Within hybrid DFT (HSE06), C-site F (FC) in AlNb2C MAX phase in P6_3/mmc (sublattice concentration 1/8) is found to have a substitutional energy of 1.02 eV. Sc-site W (WSc) (next to 3 Si and 3 Te) in Sc8Si3Te4Se in R-3m (sublattice concentration 1/16) was studied in rev-vdW-DF2 (remark: doubtful: it includes the strain energy of another functional's geometry), where its substitutional energy equals 3.51 eV. P substituting for O (1-fold site) in Bi2TiO5 in Cmc21 (1 in 20) was studied in SevenNet-0+D3(BJ) (machine-learned potential), where its substitutional energy equals 5.00 eV. Mg-site Li (LiMg) (next to 12 Mg) in RuSc2Mg3 in P4/mmm (sublattice concentration 1/27) was studied in PET-OMat-S (machine-learned potential), where its substitutional energy equals -0.09 eV. Within DFT (PBEsol), Bi substituting for Ta (site 1 of 3) in Hf3Ta4NbC8 in P2/m (1 in 8) is found to have a substitutional energy of 7.70 eV. B substituting for N (next to 3 Mo and 3 Zr) in ZrMoN2 in Pnma (1 in 16) was studied in hybrid DFT (HSE06), where its substitutional energy equals 1.10 eV. S-site I (IS) in BiPdS in P2_13 (sublattice concentration 1/8) was studied in TM (remark: doubtful: it includes the strain energy of another functional's geometry), where its substitutional energy equals 0.68 eV. Within MACE-MPA-0 (machine-learned potential), Si-site Pb (PbSi) in CuPt2SrSi2 in P-3m1 (sublattice concentration 1/8) is found to have a substitutional energy of 1.26 eV. Within rMS-RPBEl, Sn substituting for V in V3S4 in P63/m (1 in 12) (remark: doubtful: it includes the strain energy of another functional's geometry) is found to have a substitutional energy of 3.73 eV. Within DFT (PBEsol), vanadium-site Ru (Ru_V) in V2MgO4 in I4_1/amd (sublattice concentration 1/8) is found to have a substitutional energy of 3.84 eV. Within DFT (PBEsol), Ge-site Al (AlGe) in Ti2Ge in I4/mcm (sublattice concentration 1/8) is found to have a substitutional energy of 1.26 eV. Ga-site Li (LiGa) in GaIr2Ca3 in R-3c (sublattice concentration 1/4) was studied in DFT (PBEsol), where its substitutional energy equals 1.70 eV. La-site Y (YLa) in HfLa3Sb5 in P6_3/mcm (sublattice concentration 1/12) was studied in DFT (r2SCAN), where its substitutional energy equals 0.67 eV. Ca-site Sr (SrCa) (6-fold site) in RuLaCa2O6 in Pc (sublattice concentration 1/8) was studied in r2SCAN+D3(BJ) (remark: not the ground state; doubtful: it includes the strain energy of another functional's geometry), where its substitutional energy equals 0.99 eV. Within hybrid DFT (HSE06), Zr substituting for Ca in CaMgNiGe2 in I-4m2 (1 in 5) is found to have a substitutional energy of -0.11 eV. Within DFT (PBEsol), Mg-site Li (LiMg) in PtLaMg2 in Cmcm (sublattice concentration 1/12) is found to have a substitutional energy of 0.39 eV. Ca substituting for La in BaLa2ZnS5 in I4/mcm (1 in 8) was studied in DFT (r2SCAN), where its substitutional energy equals 2.47 eV. In-site Cr (CrIn) in wolframite NbInO4 (sublattice concentration 1/4) was studied in DFT (PBEsol), where its substitutional energy equals -0.28 eV. Se-site P (PSe) (next to 3 Cd and 1 Hg) in Hg2Cd2SSe3 in R3m (sublattice concentration 1/12) was studied in DFT (r2SCAN), where its substitutional energy equals 1.89 eV. Within DFT (PBEsol), Ga substituting for Zn in Nb3Zn in Pm-3n (1 in 8) is found to have a substitutional energy of -0.85 eV. Co-site Be (BeCo) in C15 Co2Ti (sublattice concentration 1/16) was studied in r2SCAN+rVV10 (remark: doubtful: it includes the strain energy of another functional's geometry), where its substitutional energy equals -0.59 eV. Within DFT (r2SCAN), S-site O (OS) in CuLi2AsS4 in I-42m (sublattice concentration 1/20) is found to have a substitutional energy of -1.71 eV. Ge-site Sn (SnGe) in argutite (GeO2) (sublattice concentration 1/16) was studied in DFT-LDA, where its substitutional energy equals 0.37 eV. Within DFT (r2SCAN), Ir-site vanadium in Ir2Sc2O7 in Fd-3m (sublattice concentration 1/8) (remark: doubtful: the cells may be in different spin or electronic states, so their differences needn't come from the stated change) is found to have a substitutional energy of -5.47 eV. Within DFT (PBEsol), Sb-site Bi (BiSb) in In2AgAu7Sb2 in I4/mmm (sublattice concentration 1/4) is found to have a substitutional energy of 0.15 eV. Se substituting for O (6-fold site) in CsNaTiO3 in Cmcm (1 in 24) was studied in DFT-LDA (remark: doubtful: it includes the strain energy of another functional's geometry), where its substitutional energy equals 4.41 eV. Within DFT-LDA, Ti-site W (WTi) (site 2 of 2) in Ti4ZrN2 in R-3m (sublattice concentration 1/16) (remark: doubtful: it includes the strain energy of another functional's geometry) is found to have a substitutional energy of 1.66 eV. C-site Ge (GeC) (site 3 of 3) in Sn3Si4C3 in P1 (sublattice concentration 1/9) was studied in r2SCAN+SOC (remark: doubtful: it includes the strain energy of another functional's geometry), where its substitutional energy equals -0.34 eV. La-site Zr (ZrLa) in In8IrLa2 in Cmmm (sublattice concentration 1/6) was studied in hybrid DFT (HSE06) (remark: doubtful: it includes the strain energy of another functional's geometry), where its substitutional energy equals 1.42 eV. Within hybrid DFT (HSE06), Nb-site Mg (MgNb) in GaNb2C MAX phase (sublattice concentration 1/16) is found to have a substitutional energy of 1.71 eV. Sn substituting for Al in Ti3Ir2NiAl3 in P-62m (1 in 9) was studied in DFT (PBEsol), where its substitutional energy equals 0.45 eV. Within r2SCAN+SOC, Hf-site Zr (ZrHf) in Co4Hf2ScSi4 in C2/m (sublattice concentration 1/6) (remark: doubtful: it includes the strain energy of another functional's geometry) is found to have a substitutional energy of 0.01 eV.